According to DFT-PBE, the rhombohedral Al4C2Si(11-20) surface [R-3m, no. 166] (thickness t = 8.9 Å) has a mean distance to the nearest neighbour of 2.049 Å, a distance between the film's outermost nuclei of 8.073 Å and a shortest distance between two atoms of 1.921 Å.